Simulation summary

Crystal & Case & Theory & Remark & Result \\
\hline
SiH3Cl* dissociation to SiH3* + Cl* on the (112) face of Si-terminated tetragonal WSi2 carrying 4.0 N(CH3)2 per nm² & periodic surface cell of 1.24 square nanometres & RPBE//rev-vdW-DF2 & the barrier may be too high, as the path starts above the reactants' lowest state; the reactant is unbound in this method, so this means little & activation energy from the adsorbed reactant 2.53 eV \\
bond scission in SiI3CH2CHCH2* to give CH2CHCH2* and SiI3* on NiSi(010) with a mixed Ni–Si termination (axis convention b < a < c) & - & rev-vdW-DF2 & this method missed its lab check; only an estimate, as no saddle converged & activation energy from the adsorbed reactant 0.65 eV; apparent activation barrier, referenced to the gas-phase reactant -1.71 eV \\